First-principles data

According to DFT (PBEsol), tetragonal Ba<sub>2</sub>SrTi<sub>3</sub>O<sub>9</sub> (space group P4mm) (+0.8% biaxial strain in the (001) plane) has a hole mass (harmonic mean over directions) of 1.227 m_e.

According to GFN1-xTB (tight binding), orthorhombic ordered W<sub>0.75</sub>Mo<sub>0.25</sub>S<sub>2</sub> (space group Imm2) (+2% biaxial strain in the (010) plane, other dimensions held) has a hole mass (harmonic mean over directions) of 0.797 m_e, an energy relative to the unstrained cell of 9.516 meV/atom and a mean in-plane stress, positive in tension of 4.273 GPa.

At the DFT (PBEsol) level, orthorhombic Sr<sub>2</sub>ZrHfO<sub>6</sub> (space group Amm2) (at 4 GPa) (remark: doubtful) shows a hole mass (harmonic mean over directions) of 1.271 m_e.

At the WC level, hexagonal Y<sub>2</sub>InGaO<sub>6</sub> (space group P-6m2) (+2% biaxial strain in the (0001) plane) shows a hole mass (harmonic mean over directions) of 1.074 m_e.